First-principles data

When a surface Al atom (bonded to 6 Ru and Al, and to O of the adsorbate; 0.1 Å above the adsorbate-free surface's top heavy atom) beside intact adsorbed Ti(OMe)4 on bare RuAl(110) (coverage 1.00 per nm²) is calculated with r²SCAN+rVV10, the shortest Al–Ru bond length is 2.58 Å, the maximum Al–Ru bond length is 2.67 Å, the r(Al-Al) is 2.95 Å and the r(Al_surf–O_ads) is 1.87 Å.